First-principles data

- ScIrSi3 (I4mm): PBEsol elastic stiffness constant C33 258.8 GPa, elastic stiffness constant C44 41.29 GPa, directionally averaged bare plasma frequency 3.890 eV, ω_p (basal plane) 4.026 eV, intraband plasma frequency ω_p (E ∥ c) 3.603 eV, ρ × λ (directional average) 19.39 10⁻¹⁶ Ω m²
- alpha-quartz BeF₂ (P3₁21): PBEsol elastic stiffness constant C33 51.69 GPa, elastic stiffness constant C44 29.05 GPa, longitudinal wave velocity of the polycrystalline aggregate 4.494 km/s, polycrystalline shear wave velocity 3.042 km/s, Debye characteristic temperature from elastic data 441.0 K [observed: BeF2 (amorphous): Debye temperature 390 K (low-temperature limit)]